According to hybrid DFT (HSE06), a pair made of B substituting for Si and Mg substituting for Si (B_Si–Mg_Si) in β-Si3N4 (charge 0, spin 1/2, about C1 symmetry, nucleus: Si with 4 N at 1.70 to 1.85 Å, 1.85 Å from the atom with the most spin) has a spin density integrated over the atom's Voronoi cell of -0.003 electrons, a s-projected spin magnetization within the atom's PAW sphere of -0.003 electrons, a p-orbital spin population in the atom's PAW sphere of -0.007 electrons and an atomic d spin population ρd (PAW sphere) of 0.002 electrons.
According to DD-PBE0 on HSE06 geometries, a pair made of Y substituting for Hf and an O vacancy (Y_Hf–V_O) in polar orthorhombic HfO2 (Pca21) (charge 0, spin 1/2, on the O site with 3 Hf at a mean 2.10 Å, about C1 symmetry, nucleus: Hf with 7 O at 2.04 to 2.26 Å, 3.51 Å from the atom with the most spin) (remark: the electron may be partly the host's own) has a spin density integrated over the atom's Voronoi cell of 0.005 electrons.
According to PBEsol on HSE06 geometries, Mn substituting for La (Mn_La) in hexagonal La2O3 (charge +2, spin 1, about C3v symmetry, nucleus: Mn with 4 O at 1.68 to 1.73 Å, part of the defect and with the most spin) has a spin density integrated over the atom's Voronoi cell of 1.602 electrons.
At the PBEsol on HSE06 geometries level, Zn substituting for Si (Zn_Si) in β-SiC (3C polytype, charge -1, spin 1/2, about C3v symmetry, nucleus: Si with 4 C at 1.84 to 1.90 Å, 4.93 Å from the atom with the most spin, mean of 3 alike) shows a spin density integrated over the atom's Voronoi cell of 0.010 electrons.
At the r²SCAN on HSE06 geometries level, a pair made of a substitutional Au atom and a substitutional Sb atom (Au_Si–Sb_Si) in Si-I (charge -1, spin 1/2, about Cs symmetry, nucleus: Au with 3 Si at 2.35 to 2.37 Å and 1 Sb at 2.64 Å, part of the defect and with the most spin) shows a spin density integrated over the atom's Voronoi cell of 0.184 electrons.
According to r²SCAN on HSE06 geometries, a pair made of Al substituting for Zr and Ta substituting for Hf (Al_Zr–Ta_Hf) in HfZrO4 (Pc) (polar orthorhombic phase, Hf and Zr in alternate (001) planes, charge +1, spin 1/2, about C1 symmetry, nucleus: Zr with 7 O at 2.04 to 2.48 Å, 2.48 Å from the atom with the most spin) (remark: a lower, rearranged state exists) has a spin density integrated over the atom's Voronoi cell of -0.007 electrons.
According to PBEsol on HSE06 geometries, a pair made of Ga substituting for Zr and Ta substituting for Zr (Ga_Zr–Ta_Zr) in baddeleyite (ZrO2) (charge +1, spin 1/2, about C1 symmetry, nucleus: Ta with 7 O at 1.95 to 2.26 Å, part of the defect, 4.1 Å from the atom with the most spin) (remark: a lower, rearranged state exists) has a spin density integrated over the atom's Voronoi cell of -0.001 electrons.
At the r²SCAN on HSE06 geometries level, Os on Ga's site in wurtzite GaN (P63mc) (charge +2, spin 1/2, about Cs symmetry, nucleus: Os with 4 N at 1.88 to 1.96 Å, part of the defect and with the most spin) shows a spin density integrated over the atom's Voronoi cell of 0.583 electrons.
At the PBEsol on HSE06 geometries level, a pair made of C substituting for N and C substituting for N (C_N–C_N) in w-AlN (charge +3, spin 1/2, about Cs symmetry, nucleus: Al with 3 N at 1.81 to 2.19 Å, 2 C at 1.93 to 2.24 Å and 2 Al at 2.61 Å, 2.24 Å from the atom with the most spin) shows a spin density integrated over the atom's Voronoi cell of 0.104 electrons.
At the DD-PBE0 on HSE06 geometries level, a substitutional Ag atom (Ag_C) in cubic diamond (C) (charge 0, spin 3/2, about Td symmetry, nucleus: Ag with 12 C at 1.90 to 2.58 Å, part of the defect and with the most spin) shows a spin density integrated over the atom's Voronoi cell of 0.530 electrons.
At the hybrid DFT (HSE06) level, a pair made of Hf substituting for Y and an interstitial H atom (Hf_Y–H_i) in bixbyite Y2O3 (charge -1, spin 1/2, on the Y site with 6 O at a mean 2.28 Å, about C1 symmetry, nucleus: Y with 6 O at 2.24 to 2.39 Å, 3.81 Å from the atom with the most spin) shows a spin density integrated over the atom's Voronoi cell of 0.131 electrons, a s-projected spin magnetization within the atom's PAW sphere of 0.005 electrons, a p-orbital spin population in the atom's PAW sphere of 0.020 electrons, an atomic d spin population ρd (PAW sphere) of 0.060 electrons and an atomic f spin population ρf (PAW sphere) of 0.004 electrons.
At the hybrid DFT (HSE06) level, a pair made of La substituting for Al and an O vacancy (La_Al–V_O) in α-Al2O3 (R-3c) (charge +1, spin 1/2, about C1 symmetry, nucleus: Al with 5 O at 1.78 to 2.00 Å, 2.94 Å from the atom with the most spin) shows a spin density integrated over the atom's Voronoi cell of 0.158 electrons, a s-projected spin magnetization within the atom's PAW sphere of 0.009 electrons, a p-orbital spin population in the atom's PAW sphere of 0.021 electrons and an atomic d spin population ρd (PAW sphere) of 0.012 electrons.